With r2SCAN+rVV10, we obtain for Co_4 on bare Si(100)-p(2×2) with tilted (buckled) dimers (remark: this method missed its lab check; reactions weren't searched for, so a lower one may exist) an energy difference E(surface bonds broken) − E(lowest intact form) of -0.75 eV.
Calculations on the W_4 cluster on α-cristobalite SiO2(101) (4.9 NH2/nm²) with r2SCAN+rVV10 (remark: the surface is metastable, as it has a lower form; this method missed its lab check; reactions weren't searched for, so a lower one may exist) yield an energy difference E(surface bonds broken) − E(lowest intact form) of -0.83 eV.
With DFT (PBEsol), we obtain for W_3 on tetragonal W2N (β-Mo2N type), clean (001) surface (remark: the surface is metastable, as it has a lower form; the same calculation in r2SCAN+rVV10 missed its lab check; reactions weren't searched for, so a lower one may exist) an energy difference E(surface bonds broken) − E(lowest intact form) of -2.77 eV.
With r2SCAN+rVV10, we obtain for Ti_3 cluster on 1L-MoS2 (remark: this method missed its lab check; reactions weren't searched for, so a lower one may exist) an energy difference E(surface bonds broken) − E(lowest intact form) of -2.74 eV.
Calculations on a 6-atom Al cluster on monolayer 1T-PtSe2 with r2SCAN+rVV10 (remark: this method missed its lab check; reactions weren't searched for, so a lower one may exist) yield an energy difference E(surface bonds broken) − E(lowest intact form) of -3.73 eV.